Computed values

1. TlLiO2 [I4_1/amd, tetragonal]: vdW-DF-cx net magnetic moment 0.00 μB per atom
2. NiYBC [P4/nmm, tetragonal]: r²SCAN density 5.88 g/cm³, energy above competing phases -23 meV/atom, cohesive energy 6.25 eV/atom, states at Fermi level 0.17 per eV per atom
3. TlLa3 [Pm-3m, cubic]: r²SCAN (remark: the magnetic order is undecided) net magnetic moment 0.27 μB per atom
4. CaPd5P [P4/mmm]: r²SCAN net magnetic moment 0.00 μB per atom